DFT results

DFT-PBE predicts that cubic LiNaSe [F4̄3m] ((001) in-plane biaxial strain of -2.25%) has a static dielectric constant of 8.2.

DFT-PBE predicts that 3C-SiC [F4̄3m] (at 7.5 GPa) has a static dielectric constant of 10.1. In the lab, SiC (3C, F-43m) at ambient pressure shows a static permittivity of 9.7 (300 K).

DFT-PBE gives 2H-GaCuO₂ [P6₃/mmc] ((0001) in-plane biaxial strain of +1%) a static dielectric constant of 10.8.

PBE+D3(BJ) predicts that 4H-SnS₂ has a static dielectric constant of 15.5. In the lab, SnS2 (P-3m1) shows a static permittivity of 6.2 (along c, infrared reflectivity).

PBE+D3(BJ) gives orthorhombic La₂Cl₃I₃ [Amm2] (under uniaxial strain of -1.5% in the [100] direction) a static dielectric constant of 10.9.

DFT-PBE predicts that tetragonal SnPbSr₂O₆ [I4/m] (remark: doubtful) has a static dielectric constant of 33.1.

PBE+D3(BJ) predicts that tetragonal SiS₂ [P4₂/nmc] (constrained to the GeS₂ lattice) has a static dielectric constant of 8.1.

PBE+D3(BJ) predicts that monoclinic Ga₄Te₂SeS [Pm] (remark: doubtful) has a static dielectric constant of 11.4.

DFT-PBEsol predicts that monoclinic ZrGe₂Si₃N₈ [C2] has a static dielectric constant of 13.6.

DFT (LDA) gives B1 CsF a static dielectric constant of 8.5. As measured, it has a static permittivity of 8.22 (NaCl structure, 350 K).

DFT-PBE predicts that tetragonal HfGeO₄ [I4̄m2] has a static dielectric constant of 13.4.

DFT-PBE gives rhombohedral GaInO₃ [R32] ((101̄0) in-plane biaxial strain of -0.75%) a static dielectric constant of 15.5.